Calculated properties

## O-vacancy defect in low-density a-InGaZnO4 (4.75 g cm⁻³), sample #3 (168 atoms), Fermi level at the CBM, relative to ½O2
HSE06 (relaxed in HSE06) results
remark: a learned potential made the glass; not checked against measurements
lowest formation energy plus long-range migration barrier (charge +2): 4.33 eV